Simulation summary

BaF6Pb2 in #164 | PBE0 | mean atomic volume 18.3 Å^3/atom